First-principles data

* a-SiO₂ with OH coverage of 4.1 nm⁻², surface O atom (bonded to H and Si, and to Al of the adsorbate; donating an H bond to O; 0.1 Å below the adsorbate-free surface's top heavy atom) beside intact adsorbed AlHMe2, coverage 0.69 per nm²: PBEsol ΔSCF on r²SCAN+rVV10 geometries (remark: its lab check passed, but had no case like this; one small patch, and a learned potential made the glass; the surface is metastable, as it has a lower form; at best metastable, as a reacted form is lower) O 1s core-electron binding energy (CEBE) from the adsorbate-free substrate's vacuum level on a scale anchored to one measured line 538.82 eV, O 1s CLS relative to the substrate component 0.66 eV
* clean m-HfO₂(001), O atom (in O2; bonded to O, and to 2 Hf of the surface; O-O 1.40 Å, O-surface Hf 2.19 to 2.30 Å) of reacted O3 (split into O2 (on Hf) and O (on Hf and O)), coverage 0.95 per nm²: PBEsol ΔSCF on r²SCAN+rVV10 geometries (remark: its lab check passed, but had no case like this; the surface is metastable, as it has a lower form; other products may be lower; less sure, as electrons probably drifted into a level that the hole pulls down) O 1s core-electron binding energy (CEBE) from the adsorbate-free substrate's vacuum level on a scale anchored to one measured line 538.46 eV, O 1s CLS relative to the substrate component 2.28 eV